Simulation summary

compound & case & functional & remark & Rice-Wang embrittlement energy per solute atom, signed negative for embrittlers and positive for cohesion enhancers, solute ending up on the TiN fracture surface [eV] & W$_{sep}$(segregated) − W$_{sep}$(clean) per unit area, solute on the TiN fracture surface [J/m^2] \\
\hline
Hf segregant at the Ti-terminated Mo(110)/TiN(111) coincidence interface & one solute per 0.98 nm² of interface, lattice-matched at 14:13 surface cells with a 0.8° twist, mismatch strain of 0.2% and -2.7% taken up by TiN & DFT-r2SCAN & this method missed its lab check; an idealized interface, with no sites tried inside the TiN & 1.39 & 0.23 \\